First-principles data

monoclinic HfO₂, substitutional technetium impurity at the hafnium site, charge 0, spin 3/2, about C1 symmetry, nucleus: O with 3 Hf at 2.07 to 2.13 Å, 2.71 Å from the atom with the most spin by DD-PBE0 on HSE06 geometries => ¹⁷O isotropic hyperfine coupling constant -7.10 MHz, electron–nuclear dipolar coupling constant T for ¹⁷O (A∥ = A_iso + 2T) -2.13 MHz, nuclear quadrupole coupling constant of ¹⁷O 1.68 MHz, site spin magnetisation (Voronoi-cell integration) 0.041 electrons
clean MgO(100) surface with an adsorbed Re_2 cluster, lowest form found, unreacted with the surface by r2SCAN+rVV10 (remark: this method missed its lab check) => binding energy per atom relative to isolated adatoms (positive = bound) 1.68 eV, energy to remove one atom from the cluster as an isolated adatom 3.37 eV, formation energy per metal atom (reference: bulk metal) 5.13 eV, energy released per atom on forming the adsorbed cluster from free gas-phase atoms (positive if exothermic) 2.83 eV
lone iron adatom on otherwise adsorbate-free β-Si₃N₄(0001) by HSE06//r2SCAN+rVV10 (remark: the same calculation in r2SCAN+rVV10 missed its lab check on barriers; the surface is metastable, as it has a lower form) => adatom migration barrier for hopping in the most favorable direction 1.513 eV
Ge(100)-(2×1), with one H on each dimer atom, reaction Ge-H* + TiCl4 → Ge-Cl* + TiHCl3 (ligand's swap with surface hydrogen), 1.28 nm² cell by RPBE//r2SCAN+rVV10 (remark: not checked against measurements) => pre-reaction adsorption energy, negative when bound 0.50 eV, reaction energy from separated reactants to separated products 1.12 eV, reaction energy to the adsorbed product state, referenced to the separated reactants, before desorption 1.32 eV, E_des of the gaseous product -0.20 eV